First-principles data

Formula & Symmetry & System & Theory & Result \\
\hline
CaSe & P63/mmc & - & GGA-PBEsol & volume 31.0 Å³ per atom \\
SnGeSi & P-3m1 & - & GGA-PBEsol & density of states within about 0.2 eV of the Fermi level 0.058 states/eV per atom \\
ordered P$_{2}$Se$_{0.5}$S$_{0.5}$ & P$\bar{1}$ & - & r2SCAN+D3(BJ) & mean distance from S to its 2 nearest neighbours 2.147 Å \\
ordered Sn$_{0.25}$Ge$_{0.25}$Si$_{0.5}$O$_{2}$ & P2/m & - & PET-OMAD-S+D3(BJ) (machine-learned potential) & lowest optical phonon at the zone centre (negative if imaginary) 146.2 cm⁻¹; mean lattice thermal conductivity at 300 K 33.76 W/(m K); mean lattice thermal conductivity at 300 K with a single isotope of each element 35.05 W/(m K) \\
Sn$_{2}$H$_{3}$Br & Cmcm & - & r2SCAN+rVV10 & hole mass (harmonic mean over directions) 0.194 m_e \\
ordered Sn$_{0.25}$Si$_{0.25}$Ge$_{0.5}$ & P3m1 & ε_[1$\bar{1}$00] = +3%, uniaxial & PET-OMat-S (machine-learned potential) & energy relative to the unstrained cell 6.133 meV/atom; uniaxial stress, positive in tension 2.550 GPa \\
CaSc2TiO6 & R-3 & - & SevenNet-0 (machine-learned potential) & bulk modulus 94 GPa \\
AgIrS$_{2}$ & P$\bar{3}$m1 & - & PET-OMAD-S (machine-learned potential) & lowest optical phonon at the zone centre (negative if imaginary) 19.92 cm⁻¹ \\